Simulation summary

Crystal & System & Functional & Remark & Fluorine 1s ionisation energy referred to the adsorbate-free surface's vacuum level after calibration against a single measured line [eV] \\
\hline
pristine α-Al2O3(0001) & F atom (in C2F3O2; bonded to C, and to Al of the surface) of reacted CF3COOH (split into C2F3O2 (on Al) and H (on O)), adsorbed at a surface density of 0.73 × 10¹⁴ per cm² & HSE06 ΔSCF on r²SCAN+rVV10 geometries & its lab check passed, but had no case like this; other products may be lower & 693.67 \\